Calculated properties

Sc2O2IBr in No. 12 by rVV10 (remark: doubtful: the cell and its end members may not have kept one structure) → formation energy referenced to the C2/m phases of ScOI and ScOBr 13.04 meV per atom